Calculated properties

formula	system	theory	remark	free-surface segregation energy from a substitutional site in bulk CuAl2 (negative if bound) (solute on the CuAl2 fracture surface) [eV]
Cl-substituted Al site at the metastable Al-terminal θ-CuAl2(001)–N-terminal WC-type TaN(0001) coincidence-lattice interface	area per solute 1.08 nm², supercell with 3:15 surface cells, rotation angle 15°, in-plane strains in TaN of 0.1% and -3.7%	DFT-r2SCAN	not checked against measurements; an idealized interface, with no sites tried inside the TaN; the clean interface may be only metastable; may depend strongly on the coverage; a lower structure may exist; the fracture surfaces are metastable; a lower, rearranged form isn't counted; the conductor would break within itself first	-3.58